Computed values

Calculations on the band of the Si-C stretch of CH3 bonded to Si (mixed with the motion of the slab's own bonds; 9 modes per cell) on Si(111), with one CH3 on each top Si atom (1.2 nm² cell) with PBEsol (remark: not checked against measurements) yield an infrared intensity (per cell, field normal to the surface) of 21 km/mol.